- B1 MgO, F_O–V_Mg, charge +2, spin 3/2, about C2v symmetry, nucleus: O with 5 Mg at 2.13 to 2.25 Å, 2.96 Å from the atom with the most spin: r²SCAN on HSE06 geometries (remark: HSE06, which gave the structure, may spread the hole too far; in a test radical the isotropic part was over 25% off the all-electron value) ¹⁷O hyperfine coupling (Axx + Ayy + Azz)/3 -25.8 MHz, anisotropic ¹⁷O hyperfine coupling constant b (A∥ = a + 2b) -29.0 MHz
- N₂H₄/GaN(0001) with NH₂ and NH₃ on the top-layer Ga atoms in a 3:1 ratio, adsorbed without dissociation, 0.95/nm²: RPBE-D3//r²SCAN+rVV10 (remark: not checked against measurements; the slab has an unscreened polarization field) electronic adsorption energy ΔE_ads, exothermic negative -0.34 eV
- wet-etch step in which H₃PO₄ in water breaks the Ta-O bond of the Ta₂O₅ cluster model TaO(OH)₂-OTaO(OH)₂, 2 additional explicit H₂O, etchant at 1 mol L⁻¹, path starting with binding of the new group at the metal center: PBE0-D3(BJ)/SMD//B3LYP-D4 (remark: this method missed its lab check; includes the metal's uptake of water; the metal may hold too few waters; forms with a further bridge, which can be much lower, were left out) Gibbs free energy of association of the separated reactants into the reactant complex at 25 °C -54.6 kJ/mol, ΔG_TS1 relative to the sum of the isolated reactants (Ta–O bond making, T = 25 °C) -45.4 kJ/mol, relative Gibbs energy of intermediate 1 (bond intact, new group other than H2O on the metal center, 25 °C, separated reactants = 0) -82.6 kJ/mol, Gibbs energy of the Ta–O bond-forming transition state (TS2) at 25 °C measured from the reactants at infinite separation -78.8 kJ/mol, ΔG(IM2) relative to isolated reactants (bond unbroken, new metal-bound group other than H₂O, T = 25 °C) -100.8 kJ/mol, relative Gibbs energy of TS3 (Ta-O scission, 25 °C, separated reactants = 0) -36.4 kJ/mol
- fluorinated wurtzite ZnO(101̄0) with 11.9 F per nm², C atom (bonded to 3 H and C) of intact adsorbed acetic acid, adsorbed at a surface density of 0.75 × 10¹⁴ per cm²: r²SCAN ΔSCF on r²SCAN+rVV10 geometries (remark: its lab check passed, but had no case like this; the surface is metastable, as it has a lower form) EB(C 1s) (adsorbate-free surface E_vac = 0, calibrated to one experimental line) 291.50 eV